{"formula": "Pt2Si", "sg": "P-62m", "case": "+3.6% uniaxial strain along [0001]", "xc": "LDA (VWN)", "calculated band gap [eV]": 0.00}